Computed values

CCHC(C)CHC* → CCHCCHC* + C* on Ru(10-11) by harmonic transition-state theory on r²SCAN+rVV10//rev-vdW-DF2 (remark: the same calculation in rev-vdW-DF2 missed its lab check on barriers) -> log₁₀ of the forward rate constant kf (s⁻¹) at 200 °C -4.5, log₁₀ of the forward rate constant kf (s⁻¹) at 300 °C -1.3, log₁₀ of the forward rate constant kf (s⁻¹) at 400 °C 1.0, log10 of the backward rate constant in site⁻¹ s⁻¹ at 300 °C and unit coverages -4.4
loss of one H atom from adsorbed CH3OH to the Mo(321) surface, leaving CH3O* and H* by harmonic transition-state theory on rev-vdW-DF2 (remark: this method missed its lab check on barriers) -> log₁₀ of the forward rate constant kf (s⁻¹) at 200 °C 11.7, log₁₀ of the forward rate constant kf (s⁻¹) at 300 °C 11.9, log₁₀ of the forward rate constant kf (s⁻¹) at 400 °C 12.1, log10 of the backward rate constant in site⁻¹ s⁻¹ at 300 °C and unit coverages -4.0, log10 of the reactive sticking coefficient at 300 °C 0.0
reaction RhCl3* + Si* → RhCl2* + SiCl* on Si-terminated MnP-type RhSi(011) (axes b < a < c) by harmonic transition-state theory on RPBE//rev-vdW-DF2 (remark: the saddle has no imaginary mode on a rigid slab; the barrier may be too low, as DFT didn't follow the whole path) -> log10 of the forward rate constant in s⁻¹ at 200 °C, per site at unit coverages 9.8, log10 of the forward rate constant in s⁻¹ at 300 °C, per site at unit coverages 10.3, log10 of the forward rate constant in s⁻¹ at 400 °C, per site at unit coverages 10.6, log10 of the backward rate constant in site⁻¹ s⁻¹ at 300 °C and unit coverages 5.3
the reaction Al(N(CH3)2)* + H* → Al* + HN(CH3)2* on Al-terminated Al3Ti(110) by harmonic transition-state theory on RPBE//rev-vdW-DF2 (remark: the saddle is only one stage's, and another may be higher; a lower minimum lies just before the saddle; DFT didn't follow the whole path) -> log10 of the forward rate constant in s⁻¹ at 200 °C, per site at unit coverages 4.3, log10 of the forward rate constant in s⁻¹ at 300 °C, per site at unit coverages 6.1, log10 of the forward rate constant in s⁻¹ at 400 °C, per site at unit coverages 7.3